{"compound": "orthorhombic Sc3Cu", "space_group": "Immm, no. 71", "system": "neutral Sc vacancy (V_Sc) (14-fold site), supercell size: 36 atoms", "method": "HSE06", "N(E) within ~0.4 eV of EF [states/eV per atom]": 0.829}
{"compound": "tetragonal LaYBi", "space_group": "I4/mmm, no. 139", "system": "(1 0 0) surface plane, thickness t = 8.9 Å", "method": "HSE06", "N(E) within ~0.2 eV of EF [states/eV per atom]": 0.935}
{"compound": "CaMgYZn", "space_group": "P4mm", "system": "(110) surface, 10.1 Å film", "method": "r2SCAN", "vacuum work function [eV]": 3.16}
{"compound": "rhombohedral SrBi2ZrO6", "space_group": "R3, no. 146", "system": "Ge replacing Bi (Ge_Bi) (site 2 of 2), substituted fraction x = 1/8", "method": "LDA", "remark": "doubtful: it includes the strain energy of another functional's geometry", "energy of substitution [eV]": 1.55}